Q: What does PBEsol give for La7YO12 in Pm (at 12 GPa)?
A: The V/N is 13.9 Å3/atom.

Task: estimate the HSE06 result for orthorhombic MoPtAu in Cmmm.
Answer: formation energy per atom 0.00 eV/atom

Experimentally, Nb2C (phase not stated) has a formation enthalpy of -45.4 kcal/mol, or -0.656 eV/atom (298 K).
Q: What does PBEsol give for Nb2C in Pnma?
A: The formation energy per atom is -0.58 eV/atom.

Task: estimate the LDA result for SnTiPt2Se8 in P2/m (remark: doubtful: it includes the strain energy of another functional's geometry).
Answer: formation energy per atom -0.50 eV/atom